Simulation summary

We ran r²SCAN with HSE06 band edges on a Ta(Y) center in tetragonal Ba₂YTaO₆ (growth conditions most conducive to defect formation) and found that its E_form at the VBM (q = +2) is -8.32 eV, its E_form at the VBM (q = +1) is -3.70 eV, its E_form at the VBM (q = 0) is 1.35 eV and its E_form at the VBM (q = -1) is 6.04 eV.